DFT results

Compound & Symmetry & Functional & Remark & Formation energy per atom [eV per atom] \\
\hline
NbTe2 & P-6m2 & DFT-r2SCAN & doubtful: it includes the strain energy of another functional's geometry & -0.52 \\
VW$_{2}$ & #139 & DFT-HSE06 & doubtful: it includes the strain energy of another functional's geometry & -0.11 \\
MgZn4O5 & R3m & DFT-PBEsol & - & -1.72 \\
Zr$_{2}$HfSiO$_{8}$ & #82 & DFT-PBEsol & - & -3.40 \\
BaPbZr$_{2}$O$_{6}$ & #44 & DFT-HSE06 & - & -3.03 \\
MgZrRh & #129 & DFT (LDA) & doubtful: it includes the strain energy of another functional's geometry & -0.53 \\
Fe5Si & Cmmm & PET-OMat-S (machine-learned potential) & - & -0.18 \\
Sc$_{3}$SbTe$_{2}$ & #15 & DFT-PBEsol & - & -1.12 \\